Computed values

formula & symmetry & functional & result \\
\hline
Ti₃Au₂Zn₄ & No. 12 & DFT-r2SCAN & Bader volume averaged over Ti sites 11.4 Å^3; Bader volume averaged over Au sites 23.4 Å^3; Bader volume averaged over Zn sites 15.1 Å^3 \\
Sc₂ZrRu₅B₂ & No. 127 & DFT-r2SCAN & Sc 3d orbital occupancy per atom 1.7; DOS-weighted average of E − EF over occupied Sc 3d states -1.97 eV; Zr 4d orbital occupancy per atom 3.0; DOS-weighted average of E − EF over occupied Zr 4d states -2.37 eV; Ru 4d orbital occupancy per atom 7.4; DOS-weighted average of E − EF over occupied Ru 4d states -2.30 eV \\